Task: estimate the DFT (PBEsol) result for Al6Ni3CoW6 (P-6, #174).
Answer: volume 14 Å³ per atom

Task: estimate the MS-PBEl result for Ta3Zr5C4 (Cm, #8).
Answer: volume 16 Å³ per atom